crystal, space group, method, result
LiBa2AsO, P21/m, r2SCAN+rVV10, mean Bader charge on lithium atoms 0.85 e; mean Bader charge on barium atoms 1.35 e; mean Bader charge on arsenic atoms -2.03 e; mean Bader charge on oxygen atoms -1.53 e
AcURu₂, No. 166, r2SCAN meta-GGA, mean Bader charge on actinium atoms 1.51 e; mean Bader charge on uranium atoms 0.69 e; mean Bader charge on ruthenium atoms -1.10 e
Ba₂NbO(PO₄)₂F, No. 4, r2SCAN meta-GGA, mean Bader charge on barium atoms 1.71 e; mean Bader charge on niobium atoms 2.91 e; mean Bader charge on phosphorus atoms 3.87 e; mean Bader charge on oxygen atoms -1.47 e; mean Bader charge on fluorine atoms -0.81 e
Ca₅Pd₂, No. 15, r2SCAN meta-GGA, mean Bader charge on calcium atoms 1.16 e; mean Bader charge on palladium atoms -2.90 e
KNaMoS4, P21/m, r2SCAN+rVV10, mean Bader charge on potassium atoms 0.85 e; mean Bader charge on sodium atoms 0.88 e; mean Bader charge on molybdenum atoms 1.61 e; mean Bader charge on sulfur atoms -0.84 e
K3AgF6, P21/c, r2SCAN meta-GGA, mean Bader charge on potassium atoms 0.90 e; mean Bader charge on silver atoms 1.57 e; mean Bader charge on fluorine atoms -0.71 e
Na2ZnGe2S6, Cc, r2SCAN meta-GGA, mean Bader charge on sodium atoms 0.88 e; mean Bader charge on zinc atoms 0.95 e; mean Bader charge on germanium atoms 1.44 e; mean Bader charge on sulfur atoms -0.93 e
Ta₂Ni₅, No. 72, r2SCAN meta-GGA, mean Bader charge on tantalum atoms 1.36 e; mean Bader charge on nickel atoms -0.54 e
FeNi3, Pmmm, r2SCAN meta-GGA, mean Bader charge on iron atoms 0.42 e; mean Bader charge on nickel atoms -0.14 e
Pd₈PtSb₂, No. 12, r2SCAN meta-GGA, mean Bader charge on palladium atoms -0.13 e; mean Bader charge on platinum atoms -0.30 e; mean Bader charge on antimony atoms 0.69 e
In₅Ga₄, No. 12, r2SCAN meta-GGA, mean Bader charge on indium atoms 0.17 e; mean Bader charge on gallium atoms -0.21 e
Ni5Ga3, Pbam, r2SCAN meta-GGA, mean Bader charge on nickel atoms -0.22 e; mean Bader charge on gallium atoms 0.37 e
Mn₃Bi₂Se₂, No. 12, r2SCAN meta-GGA, mean Bader charge on manganese atoms 0.79 e; mean Bader charge on bismuth atoms -0.33 e; mean Bader charge on selenium atoms -0.86 e
BaTm₂Te₄, No. 62, r2SCAN+rVV10, mean Bader charge on barium atoms 1.41 e; mean Bader charge on thulium atoms 1.81 e; mean Bader charge on tellurium atoms -1.26 e
Ba₂TaAs₃, No. 64, r2SCAN+rVV10, mean Bader charge on barium atoms 1.39 e; mean Bader charge on tantalum atoms 1.39 e; mean Bader charge on arsenic atoms -1.39 e
VSbO₂, No. 12, r2SCAN+U, mean Bader charge on vanadium atoms 1.88 e; mean Bader charge on antimony atoms 0.75 e; mean Bader charge on oxygen atoms -1.31 e
BaIrZn3, Pm-3m, r2SCAN meta-GGA, mean Bader charge on barium atoms 1.32 e; mean Bader charge on iridium atoms -1.39 e; mean Bader charge on zinc atoms 0.03 e
Zr₅Al₃N, No. 193, r2SCAN meta-GGA, mean Bader charge on zirconium atoms 1.14 e; mean Bader charge on aluminum atoms -1.29 e; mean Bader charge on nitrogen atoms -1.84 e
BiNi2BP2O10, P21/m, r2SCAN+U, mean Bader charge on bismuth atoms 2.07 e; mean Bader charge on nickel atoms 1.42 e; mean Bader charge on boron atoms 2.45 e; mean Bader charge on phosphorus atoms 3.89 e; mean Bader charge on oxygen atoms -1.51 e
C₇H₁₃NO₂, No. 2, r2SCAN+rVV10, mean Bader charge on carbon atoms 0.30 e; mean Bader charge on hydrogen atoms 0.13 e; mean Bader charge on oxygen atoms -1.29 e; mean Bader charge on nitrogen atoms -1.18 e
Ga2Te2IBr, Cm, r2SCAN+rVV10, mean Bader charge on gallium atoms 0.86 e; mean Bader charge on tellurium atoms -0.40 e; mean Bader charge on iodine atoms -0.39 e; mean Bader charge on bromine atoms -0.52 e
Na₃Cu₄S₄, No. 55, r2SCAN meta-GGA, mean Bader charge on sodium atoms 0.86 e; mean Bader charge on copper atoms 0.42 e; mean Bader charge on sulfur atoms -1.07 e
U₂(C₂O₄)F₆·2H₂O, No. 15, r2SCAN+U, mean Bader charge on uranium atoms 2.93 e; mean Bader charge on hydrogen atoms 0.65 e; mean Bader charge on carbon atoms 1.76 e; mean Bader charge on oxygen atoms -1.24 e; mean Bader charge on fluorine atoms -0.75 e
Pr₂Co₁₄Al₃, No. 166, r2SCAN meta-GGA, mean Bader charge on praseodymium atoms 1.48 e; mean Bader charge on cobalt atoms -0.60 e; mean Bader charge on aluminum atoms 1.82 e
TaPt₃, No. 59, r2SCAN meta-GGA, mean Bader charge on tantalum atoms 1.85 e; mean Bader charge on platinum atoms -0.62 e
CsRbCdI₄, No. 11, r2SCAN+rVV10, mean Bader charge on cesium atoms 0.84 e; mean Bader charge on rubidium atoms 0.84 e; mean Bader charge on cadmium atoms 0.78 e; mean Bader charge on iodine atoms -0.62 e
CaSc2Pd9, P4/mmm, r2SCAN meta-GGA, mean Bader charge on calcium atoms 1.33 e; mean Bader charge on scandium atoms 1.67 e; mean Bader charge on palladium atoms -0.52 e
CuU₃O₁₀, No. 2, r2SCAN+U, mean Bader charge on copper atoms 1.34 e; mean Bader charge on uranium atoms 3.04 e; mean Bader charge on oxygen atoms -1.05 e
BaBiCoO₄, No. 2, r2SCAN+U, mean Bader charge on barium atoms 1.63 e; mean Bader charge on bismuth atoms 1.73 e; mean Bader charge on cobalt atoms 1.59 e; mean Bader charge on oxygen atoms -1.24 e
TiVI₆, No. 162, r2SCAN+U+rVV10, mean Bader charge on titanium atoms 1.74 e; mean Bader charge on vanadium atoms 1.24 e; mean Bader charge on iodine atoms -0.50 e
TlNdTe2, R-3m, r2SCAN+rVV10, mean Bader charge on thallium atoms 0.50 e; mean Bader charge on neodymium atoms 1.75 e; mean Bader charge on tellurium atoms -1.12 e
Pd₆PtAu₃, No. 55, r2SCAN meta-GGA, mean Bader charge on palladium atoms 0.06 e; mean Bader charge on platinum atoms -0.12 e; mean Bader charge on gold atoms -0.08 e